{"formula": "Hf2NbMo3", "sg": "R-3m", "xc": "r²SCAN+rVV10", "mean density of states in a window of roughly ±0.2 eV centred on EF [states/eV per atom]": 0.554}
{"formula": "TaTi2Si2C5", "sg": "P3m1", "xc": "WC", "mean density of states in a window of roughly ±0.2 eV centred on EF [states/eV per atom]": 0.365}
{"formula": "Sc2Rh4CdAl", "sg": "P4/mmm", "case": "on the lattice of Sc2Rh4TlAl", "xc": "HSE06", "mean density of states in a window of roughly ±0.2 eV centred on EF [states/eV per atom]": 0.253}
{"formula": "RhSn2", "sg": "I4/mcm", "case": "+2% biaxial strain in the (110) plane, other dimensions held", "xc": "PBEsol", "mean density of states in a window of roughly ±0.2 eV centred on EF [states/eV per atom]": 0.421, "total energy per atom referenced to zero strain [meV/atom]": 12.29, "average in-plane normal stress (+ tensile, − compressive) [GPa]": 5.163}
{"formula": "L12 Cu3Ag", "xc": "PBEsol", "mean density of states in a window of roughly ±0.2 eV centred on EF [states/eV per atom]": 0.307, "Voigt–Reuss–Hill shear modulus [GPa]": 49.95, "VRH Young's modulus [GPa]": 134.8, "elastic modulus C11 [GPa]": 184.8, "elastic modulus C12 [GPa]": 131.6, "elastic modulus C44 [GPa]": 76.03}
{"formula": "ordered W0.25Mo0.75", "sg": "P21/m", "xc": "PBEsol", "mean density of states in a window of roughly ±0.2 eV centred on EF [states/eV per atom]": 0.868}
{"formula": "S", "sg": "P42/mnm", "case": "at 4 GPa", "xc": "vdW-DF-C09", "remark": "doubtful", "mean density of states in a window of roughly ±0.2 eV centred on EF [states/eV per atom]": 0.594, "average vF [10⁵ m/s]": 4.867}
{"formula": "Pt2CuAl4", "sg": "R-3m", "xc": "SCAN", "mean density of states in a window of roughly ±0.2 eV centred on EF [states/eV per atom]": 0.299}